Computed values

Compound & Space group & System & Theory & Result \\
\hline
Nb3Sb & Pm-3n & - & AM05 & density of states within about 0.2 eV of the Fermi level 0.584 states/eV per atom \\
cubic Ag$_{6}$Bi$_{2}$SC$_{4}$O$_{16}$ & Fd$\bar{3}$ & - & r2SCAN & energy of formation -0.9 eV/atom \\
monoclinic nickel phosphorus trisulfide & C2/m & +3% uniaxial strain along [100] & r²SCAN+rVV10 & net moment 0.0 μB/atom \\
hexagonal GaB$_{5}$N$_{4}$P$_{2}$ & P$\bar{6}$m2 & - & GW (G₀W₀@HSE06) & calculated smallest direct gap 1.872 eV \\